Simulation summary

Gd₄Ni₁₃C₄ (space group Cmmm, #65) by PBE+U → total magnetic moment per atom 1.3 μ_B/atom